First-principles data

4H-Ge in P63/mmc was studied in PBE, where its min. optical phonon freq. at Γ (imag. as negative) equals 47.66 cm⁻¹.

Within PET-OMat-S (machine-learned potential), Ga2AsSb in Pmn21 is found to have a min. optical phonon freq. at Γ (imag. as negative) of 51.56 cm⁻¹.

Within optB86b-vdW, zincblende CuBr (uniaxial strain ∥ [111]: +2%, transverse dimensions constant) is found to have a min. optical phonon freq. at Γ (imag. as negative) of 122.2 cm⁻¹.

Within PBE, B2 TiRu in Pm-3m (-1.6% biaxial strain in the (110) plane) is found to have a min. optical phonon freq. at Γ (imag. as negative) of 217.2 cm⁻¹.

Within r²SCAN, ilmenite-type NbLiO3 is found to have a min. optical phonon freq. at Γ (imag. as negative) of 173.7 cm⁻¹.

MgCaAsBr in Pmm2 was studied in PBE, where its min. optical phonon freq. at Γ (imag. as negative) equals 59.68 cm⁻¹.

Within PBEsol, CdHgTe2 (cadmium mercury telluride) in P-4m2 (uniaxial [100] strain of -1%) is found to have a min. optical phonon freq. at Γ (imag. as negative) of 25.09 cm⁻¹.

Co2InGe in Fm-3m was studied in PET-OMat-S (machine-learned potential), where its min. optical phonon freq. at Γ (imag. as negative) equals 150.5 cm⁻¹.

Within PBE, a sheet of MoSeTe is found to have a min. optical phonon freq. at Γ (imag. as negative) of 133.4 cm⁻¹.

Within MACE-MPA-0 (machine-learned potential), InAlPAs in R3m (+6.75% shear strain between [1-100] and [0001]) is found to have a min. optical phonon freq. at Γ (imag. as negative) of 77.19 cm⁻¹.

Within PET-OMat-S (machine-learned potential), VRuSi (vanadium ruthenium silicide) in P-62m is found to have a min. optical phonon freq. at Γ (imag. as negative) of 47.46 cm⁻¹.

Within LDA, hcp Ir in P63/mmc is found to have a min. optical phonon freq. at Γ (imag. as negative) of 129.9 cm⁻¹.

Within Stillinger-Weber (force field), HgCdSeTe in P3m1 (uniaxial [0001] strain of -0.5%) is found to have a min. optical phonon freq. at Γ (imag. as negative) of 52.13 cm⁻¹.

Within PBEsol, L12 Ni3Ge (at a pressure of 8 GPa) is found to have a min. optical phonon freq. at Γ (imag. as negative) of 186.7 cm⁻¹.

In3AsSb2 in Imm2 (uniaxial [100] strain of -0.75%) was studied in PBEsol, where its min. optical phonon freq. at Γ (imag. as negative) equals 34.12 cm⁻¹.

Within PBE, β′-RuNb (at a pressure of 6 GPa) is found to have a min. optical phonon freq. at Γ (imag. as negative) of 141.0 cm⁻¹.

VN (vanadium nitride) in P63/mmc was studied in PET-OMat-S (machine-learned potential), where its min. optical phonon freq. at Γ (imag. as negative) equals 232.8 cm⁻¹.

Within Stillinger-Weber (force field), Cd2SSe in P3m1 ((0001) biaxial strain, ε = +1.5%) is found to have a min. optical phonon freq. at Γ (imag. as negative) of 84.16 cm⁻¹.

Ba2ZrPbO6 (barium zirconium lead oxide) in P4/mmm was studied in PBEsol, where its min. optical phonon freq. at Γ (imag. as negative) equals 69.00 cm⁻¹.

Within rev-vdW-DF2, ZrI4 (zirconium iodide) in P-43m is found to have a min. optical phonon freq. at Γ (imag. as negative) of 37.02 cm⁻¹.

Within SevenNet-l3i5 (machine-learned potential), SiGe3 in P-4m2 is found to have a min. optical phonon freq. at Γ (imag. as negative) of 101.0 cm⁻¹.

Within PBE, MgZnTe2 (magnesium zinc telluride) in P3m1 is found to have a min. optical phonon freq. at Γ (imag. as negative) of 34.86 cm⁻¹.

Within MACE-MPA-0 (machine-learned potential), YIn4As3N8 in P3m1 is found to have a min. optical phonon freq. at Γ (imag. as negative) of -165.0 cm⁻¹.

filled skutterudite Ru4CeP12 was studied in MACE-MPA-0 (machine-learned potential), where its min. optical phonon freq. at Γ (imag. as negative) equals 83.49 cm⁻¹.

Within MACE-MPA-0 (machine-learned potential), ScBiIn2O6 (scandium bismuth indium oxide) in P-3m1 is found to have a min. optical phonon freq. at Γ (imag. as negative) of -70.26 cm⁻¹.

Within MEAM (force field), AlN (aluminum nitride) in Fm-3m ((111) biaxial strain, ε = +0.8%) is found to have a min. optical phonon freq. at Γ (imag. as negative) of 420.0 cm⁻¹.

Within PBE, Ga5P4As in R3m is found to have a min. optical phonon freq. at Γ (imag. as negative) of 51.16 cm⁻¹.

Cs2NaAlCl6 (cesium sodium aluminum chloride) in Fm-3m was studied in PBEsol, where its min. optical phonon freq. at Γ (imag. as negative) equals 51.67 cm⁻¹, its average high-frequency dielectric constant equals 2.942, its directionally averaged long-wavelength refractive index equals 1.715 and its optical anisotropy Δn (ne − no) equals 0.000.

Within MACE-MPA-0 (machine-learned potential), the Nb-Ag compound NbAg3 in Pm-3m is found to have a min. optical phonon freq. at Γ (imag. as negative) of 86.82 cm⁻¹.

SnGe3SeTe3 in Cm was studied in SevenNet-0 (machine-learned potential), where its min. optical phonon freq. at Γ (imag. as negative) equals 47.09 cm⁻¹.

Within MACE-MPA-0 (machine-learned potential), NiCoS2 in P-3m1 is found to have a min. optical phonon freq. at Γ (imag. as negative) of 11.48 cm⁻¹.

A sheet of Ge2PBr was studied in PBEsol, where its min. optical phonon freq. at Γ (imag. as negative) equals 42.62 cm⁻¹.